DFT results

## inward diffusion of O at the Si-terminated Mo3Si(110) surface, the most weakly bound atom of an adsorbed layer of 10.3 O atoms/nm² (7 per cell), with the others left on the surface, from its most stable site on the surface to that up to 2.15 Å deep
RPBE on rescaled rev-vdW-DF2 geometries results
remark: not checked against measurements
overall barrier (without zero-point energy): 2.10 eV

## N migration toward the surface in the Si/Ti-terminated C54-TiSi2(131) slab, axes a < b < c, the most weakly bound atom of an adsorbed layer of 5.4 N atoms/nm² (4 per cell), with the others left on the surface, from its most stable site 2.15 to 4.3 Å deep to that up to 2.15 Å deep
RPBE on rescaled rev-vdW-DF2 geometries results
remark: not checked against measurements
overall barrier (without zero-point energy): 1.20 eV

## 2×1-reconstructed Si(100) with each dimer atom terminated by one H, reaction Si-H* + Sb(NMe2)3 → Si-Sb(NMe2)2* + HNMe2 (ligand exchange on a hydrogen-ended surface), 1.18 nm² cell
ωB97M-V//r²SCAN+rVV10 results
remark: not checked against measurements; includes a rearrangement after desorption
overall barrier (largest rise from any state to a later one, desorption included): 0.77 eV

## inward transport of atomic chlorine at the NbSi2 (10-12) facet terminated by silicon, 1.0 Cl atoms/nm², from its most stable site on the surface to that up to 2.15 Å deep
BEEF-vdW on rescaled rev-vdW-DF2 geometries results
remark: not checked against measurements; a host atom moved far off its site; a lower route may have been missed
overall barrier (without zero-point energy): 6.96 eV

## outward diffusion of H at the Co/Si-terminated CoSi2(110) surface, the most weakly bound atom of an adsorbed layer of 9.9 H atoms/nm² (8 per cell), with the others left on the surface, from its most stable site 2.15 to 4.3 Å deep to that up to 2.15 Å deep
BEEF-vdW on rescaled rev-vdW-DF2 geometries results
remark: not checked against measurements
overall barrier (without zero-point energy): 0.21 eV

## inward diffusion of H at the Si-terminated ZrSi2(021) surface, axes c < a < b, the most weakly bound atom of an adsorbed layer of 9.8 H atoms/nm² (6 per cell), with the others left on the surface, from its most stable site on the surface to that up to 2.58 Å deep
r²SCAN+rVV10 on rescaled rev-vdW-DF2 geometries results
remark: not checked against measurements
overall barrier (without zero-point energy): 1.21 eV

## inward transport of atomic nitrogen at the Al3Ti (110) facet terminated by aluminum, the most weakly bound atom of an adsorbed layer of 5.7 N atoms/nm² (4 per cell), with the others left on the surface, from its most stable site on the surface to that up to 2.15 Å deep
rev-vdW-DF2 results
remark: not checked against measurements
overall barrier (without zero-point energy): 0.44 eV
zero-point correction to the barrier: -0.01 eV
rate prefactor (300 °C): 6.5e+12 s⁻¹

## fluorinated bixbyite Y2O3(111), with 9.3 F per nm², etch step *YF3 + *O + HF(g) + HF(g) → *YF3-F + *O-H + HF(g) (HF splitting its H-F bond over YF3 and O, with a second HF as the proton's relay), 1.94 nm² cell
RPBE//r²SCAN+rVV10 results
remark: not checked against measurements; a better way to the gas may need less; the surface has many forms, and lower ones may exist
overall barrier (largest rise from any state to a later one, desorption included): 1.56 eV